At the transition-state theory on r²SCAN+rVV10 level, the reaction Si-Si + HCl → Si-Cl + H-Si of one molecule with one Si-Si bond in hydrogenated amorphous silicon, with 10% H (modelled as H12Si108) (at one 2.29 Å bond picked for a low transition state, with the attacked Si bonded to 4 Si, and the leaving Si to 4 Si at angles of 62°, 111° and 138° to the bond) (remark: not checked against measurements; a learned potential made the glass; some cells of the glass have a lower form; the attacked bond doesn't fully break; no tunnelling or back reaction) shows a log10 of the rate per bond in s⁻¹ (in equilibrium with the gas at 1 bar, 400 °C) of 6.7 and a log10 of the rate per bond in s⁻¹ (in equilibrium with the gas at 1 bar, 900 °C) of 6.6.